1. La-substituted rutile TiO2 (8-f.u. supercell, 2 La_Ti, 1 oxygen vacancy), coherent epitaxial (101) film on SnO2, most stable of the arrangements tested, P1 structure, in the ideal rutile frame: DFT (PBEsol) (remark: not checked against measurements; the rutile cell is probably only metastable; the rutile cell is partly reconstructed; for one orientation of the dopants; undoped rutile TiO2 comes out much too soft; includes local shifts around the defects) average Ti polar off-centering along a 0.016 angstrom, polar displacement parallel to b averaged over titanium sites 0.005 angstrom, average c-axis polar displacement of titanium atoms 0.058 angstrom, ionic polarisation (point-charge model, formal valences) 10.6 μC/cm2
2. perovskite SrTiO3 with 2 Nb for Ti and 1 Sr vacancy in 8 formula units, lowest arrangement found, stress-free, space group P2, pseudocubic axes a ≤ b ≤ c: DFT (PBEsol) (remark: not checked against measurements; omits the quantum motion that keeps real SrTiO3 non-polar; includes local shifts around the defects) average Ti polar off-centering along a 0.000 angstrom, polar displacement parallel to b averaged over titanium sites 0.000 angstrom, average c-axis polar displacement of titanium atoms 0.107 angstrom
3. Te-doped rutile TiO2 (3 Te replacing Ti in 8 formula units), single quasi-random cell, stress σ = 0, SG C2, a ≤ b (ideal rutile axes): r2SCAN+rVV10 (remark: not checked against measurements; undoped rutile TiO2 comes out much too soft; includes local shifts around the defects) average Ti polar off-centering along a 0.170 angstrom, polar displacement parallel to b averaged over titanium sites 0.170 angstrom, average c-axis polar displacement of titanium atoms 0.000 angstrom
4. perovskite CaTiO3 with 2 Hf for Ti in 8 formula units, one quasi-random cell, stress-free, space group P21, pseudocubic axes a ≤ b ≤ c: DFT (PBEsol) (remark: not checked against measurements; includes local shifts around the defects) average Ti polar off-centering along a 0.000 angstrom, polar displacement parallel to b averaged over titanium sites 0.000 angstrom, average c-axis polar displacement of titanium atoms 0.006 angstrom, ionic polarisation (point-charge model, formal valences) 0.1 μC/cm2